Simulation summary

## amorphous InGaZnO4 of low density (5.53 g/cm³), O atom (bonded to 1 Ga and 2 Zn; 2.73 Å from the defect) at an O vacancy holding two H (charge 0; as two H on metals; the missing O was bonded to 1 Ga and 2 Zn; nearest metals Zn at 1.7 Å, Ga at 2.2 Å, Zn at 2.6 Å, Zn at 3.3 Å and Ga at 3.7 Å)
DFT-r2SCAN results
remark: not checked against measurements; a learned potential made the glass; includes a lasting rearrangement of the glass; with the core hole its sign may differ
O 1s BE shift (initial state only) vs. mean O BE of the defect-free film: -0.48 eV
O 1s binding energy shift in the initial-state approximation, relative to the same atom without the defect: 0.12 eV

## amorphous In-Ga oxide (In:Ga = 3:1), O atom (bonded to 4 In; 3.05 Å from the defect) at interstitial H (charge -1; as a hydroxyl; nearest metals In at 2.6 Å, In at 2.8 Å, In at 2.8 Å, In at 2.9 Å and Ga at 3.0 Å)
DFT-r2SCAN results
remark: not checked against measurements; a learned potential made the glass; the structure isn't a minimum in HSE06; it may ionize in a larger cell; metals trap two of the electrons, and in HSE06 such forms are almost never as stable as charge +1; includes a lasting rearrangement of the glass; without the cell's charged background, about 0.2 eV higher per unit of positive charge; with the core hole its sign may differ
O 1s BE shift (initial state only) vs. mean O BE of the defect-free film: 0.00 eV
O 1s binding energy shift in the initial-state approximation, relative to the same atom without the defect: -0.59 eV